DFT results

Q: What does DFT-HSE06 give for Gd_Ca in monoclinic CaMg(AsO₄)F (C2/c) (remark: 4f levels left out)?
A: The E(1+/1-) - E_VBM is 5.20 eV and the E_CBM - E(1+/1-) is 1.12 eV.

Task: estimate the r²SCAN+U+rVV10 result for the (10-1) surface of CsWCl6 (C2/c) (ending in Cl over Cl and Cl).
Answer: tensile surface stress τ averaged over in-plane directions 0.1 N/m

Q: What does DFT-r2SCAN give for Cl migration by the interstitial mechanism in Y3Al5O12 (Ia-3d) (garnet, charge -1) (remark: In r2SCAN a form with the displaced host atom further from the guest, or the host further rearranged, lies up to 0.7 eV below the lowest compact form)?
A: The barrier to migration in the [1 -1 1] direction is 1.09 eV and the upper limit of the migration energy for three-dimensional diffusion is 1.21 eV.

Q: What does DFT-r2SCAN give for a dilute Mo solute in MAX-phase chromium aluminum carbide (remark: it replaces Cr)?
A: The ΔH_sol at saturation is 0.29 eV, the volume change of the host lattice is 4.8 Å³ per solute atom and the impurity moment μ_imp is 0.1 μ_B.

Task: estimate the PBE0 result for a nearest-neighbor Ge_Al–Zr_Al pair in corundum (aluminum oxide).
Answer: binding energy of the complex ((Ge_Al-Zr_Al)²⁺ from Ge_Al¹⁺ + Zr_Al¹⁺, positive means attraction) -0.36 eV, binding energy of the complex ((Ge_Al-Zr_Al)⁰ from Ge_Al¹⁻ + Zr_Al¹⁺, positive means attraction) 1.49 eV, binding energy of the complex ((Ge_Al-Zr_Al)¹⁻ from Ge_Al¹⁻ + Zr_Al⁰, positive means attraction) 0.92 eV and binding energy of the complex ((Ge_Al-Zr_Al)²⁻ from Ge_Al¹⁻ + Zr_Al¹⁻, positive means attraction) 1.38 eV

Q: What does DFT-r2SCAN give for a (0001)-oriented surface of hexagonal ZrAuGa (P-6m2) (top layer Au, then Ga)?
A: The workfunction is 4.94 eV.

Task: estimate the DFT-HSE06 result for N_O in rhombohedral strontium cyanate (R3c) (18b site (0.14, 0.43, 0.81)).
Answer: E(1+/0) - E_VBM 0.48 eV, E_CBM - E(1+/0) 4.90 eV, E(0/1-) - E_VBM 2.44 eV and E_CBM - E(0/1-) 2.94 eV

Task: estimate the DFT-r2SCAN result for a (211)-oriented surface of skutterudite CeRu₄P₁₂ (top layer half a plane of P, then P, P, P and Ru₂P₂, from the bulk band edges).
Answer: ionization potential (IP) 5.20 eV

Q: What does DFT-r2SCAN give for the (001) surface of LaTa3O9 (Pnma) (ending in 2 Ta over O)?
A: The specific surface energy is 1.51 J/m2.

Task: estimate the r²SCAN+rVV10 result for a (0001)-oriented surface of rhombohedral HgIn₄As₄Se (R3m) (top layer half a plane of Hg, then As and, on the other side, top layer half a plane of Hg, then Se).
Answer: mean E_surf 0.77 J/m2 and mean tensile surface stress averaged over in-plane directions 0.6 N/m

Task: estimate the DFT-HSE06 result for Hᵢ in 2H-silicon carbide.
Answer: E(1+/1-) - E_VBM 1.75 eV and E_CBM - E(1+/1-) 1.41 eV

Task: estimate the r²SCAN+rVV10 with HSE06 band edges result for S_Bi in orthorhombic bismuth thiophosphate (Ibca) (Wyckoff position 8e (0, 0.25, 0.11), at the chemical potential limit most favorable to the defect) (remark: further charges may be stable).
Answer: defect formation enthalpy with the Fermi energy at midgap 0.72 eV

Q: What does r²SCAN with HSE06 band edges give for V_Bi in monoclinic Sr₂Bi₂O₂S₃ (C2/m) (remark: further charges may be stable)?
A: The E_ZPL (electron capture, initial charge -2) is 1.14 eV, the Franck-Condon shift d_FC for capture of an electron by a center of charge -2 is 0.67 eV, the average phonon energy for electron capture in charge state -2 is 29 meV, the Huang–Rhys factor (lower bound) for electron capture in the -2 charge state is 22.7, the classical electron capture barrier ΔE_b (initial charge -2) is 0.08 eV and the emission peak energy for radiative electron capture in charge state -2 is 0.47 eV.

Task: estimate the DFT-r2SCAN result for a (001)-oriented surface of tetragonal Hf₂Pd₂InBi (I-42d) (top layer Hf₂InBi, then 2 Pd, from the bulk band edges).
Answer: ionization potential (IP) 4.17 eV

Q: What does HSE06 on a learned potential's paths give for migration of the Sc interstitial in rhombohedral BiScS₃ (R3c) (ion charge: 3, path: the easiest)?
A: The activation energy for migration is 1.77 eV.

Task: estimate the DFT-r2SCAN result for a (100)-oriented surface of monoclinic K₂Nb₃O₅Cl₇ (C2/c) (top layer K, then 3 Cl, from the bulk band edges).
Answer: conduction band minimum below the vacuum level 4.45 eV

Task: estimate the DFT-r2SCAN result for a (40-1)-oriented surface of monoclinic aluminium tantalate (C2/m) (top layer 2 O, then Ta).
Answer: occupied surface-state energy referenced to the valence band top 0.67 eV and tensile surface stress τ averaged over in-plane directions 3.7 N/m

Task: estimate the r²SCAN with HSE06 band edges result for Al_Be in monoclinic Be₂Ge₂As₃P (C2) (Δμ at the growth limit of lowest defect ΔH_f).
Answer: defect formation enthalpy with the Fermi energy at midgap 0.62 eV

Task: estimate the DFT-HSE06 result for V_Zn-mediated Al_Zn diffusion in wurtzite zinc(II) oxide (q = -1).
Answer: migration energy in the (0 0 1) plane 1.90 eV and highest saddle-point energy for solute jumps 1.90 eV

Task: estimate the DFT-HSE06 result for the (0001) surface of K2LiAlH6 (R-3m) (ending in half a plane of Li over K, from the bulk band edges).
Answer: conduction band minimum below the vacuum level 0.22 eV

Task: estimate the DFT-r2SCAN result for a (10-11)-oriented surface of hexagonal La₂Ni₂SbAs (P-6m2) (top layer La, then Ni).
Answer: workfunction 2.25 eV

Q: What does DFT-HSE06 give for Si on La's site next to Zr on La's site in hexagonal La2O3 (P-3m1) (remark: the host may rearrange around Si_La–Zr_La(0); the host may rearrange around Si_La–Zr_La(-2))?
A: The E(0/2-) - E_VBM is 4.76 eV and the E_CBM - E(0/2-) is 0.55 eV.

Q: What does DFT-r2SCAN give for a (10-11)-oriented surface of rhombohedral GaAl₃O₆ (R-3) (top layer GaO, then O)?
A: The occupied surface-state energy referenced to the valence band top is 0.58 eV, the bulk CBM minus lowest unoccupied surface-state energy is 1.55 eV and the tensile surface stress τ averaged over in-plane directions is 0.3 N/m.

Task: estimate the r²SCAN+rVV10 result for a (010)-oriented surface of orthorhombic aluminium oxychloride (Pca2₁) (top layer Cl, then Al, from the bulk band edges).
Answer: conduction band minimum below the vacuum level 3.61 eV